Computed values

Ag$_{2}$GeSSe$_{2}$(100) slab in Cmc2$_{1}$, 12.1 Å thin film by hybrid DFT (HSE06) -> surface formation energy 0.08 J/m^2
RuFeSi in Cmcm by DFT (r2SCAN) (remark: doubtful: it includes the strain energy of another functional's geometry) -> enthalpy of formation -0.34 eV/atom
Al$_{4}$AsGaSb$_{4}$(100) slab in Imm2, 8.6 Å thin film by vdW-DF3-opt1 -> valence band maximum below the vacuum level 5.07 eV
Nb$_{3}$O$_{8}$Ta(001) slab in Immm, 10.5 Å thin film by DFT (PBEsol) -> workfunction 3.81 eV
Na5HCl4 in I4/mmm, neutral F interstitial, 30-atom cell by N12 (remark: doubtful: differences from other cells or methods may come from unequal k-meshes, smearings or other settings) -> maximum atom-resolved spin moment 0.133 Bohr magnetons
Au$_{8}$V in I4/mmm by MACE-MPA-0 (machine-learned potential) (remark: not the ground state) -> enthalpy of formation 0.02 eV/atom
CeIrO$_{6}$Sr$_{2}$ in P2$_{1}$/c by DFT (PBEsol) -> density of states N(E) averaged over approximately E$_{F}$ ± 0.4 eV 0.489 states/eV per atom, spin polarization P close to the Fermi level -19.04 %, maximum atom-resolved spin moment 0.288 Bohr magnetons
CoY$_{3}$(001) slab in Pnma, 15.4 Å thin film by BEEF-vdW (remark: doubtful: it includes the strain energy of another functional's geometry) -> surface formation energy 1.20 J/m^2
IOSc in C2/m by rVV10 -> calculated E$_{gap}$ 1.86 eV
Au$_{5}$Cu$_{6}$Ni in Cmmm, neutral Au vacancy (VAu) (site 2 of 3), 36-atom supercell, referenced to the pure elements by DFT (PBEsol) -> ΔE$_{f}$ 1.69 eV
TiCrCo2 in P4/mmm by PBEsol+DMFT -> maximum long-time d-shell magnetic moment in the paramagnetic phase 3.031 Bohr magnetons, max. d-shell μ$_{inst}$ 3.400 Bohr magnetons
PdRuSc$_{2}$ in P4/mmm by DFT (r2SCAN) -> lattice constant a 3.254 Å, c 6.415 Å, theoretical density 7.272 g/cc, mean nearest-neighbour (NN) spacing 2.783 Å, minimum atomic pair distance r$_{min}$ 2.761 Å